Simulation summary

The ligand transfer F* + HBr → Br* + HF, which hands Br to a top Al atom (originally bonded to 5 F) on α-AlF3(01-12) at its fivefold-coordinated site (surface unit cell of 1.92 nm²) was studied in r2SCAN+rVV10 (remark: the ligand ends on another atom), where its Br-Al distance in the product between the atoms that were meant to bond equals 3.90 Å.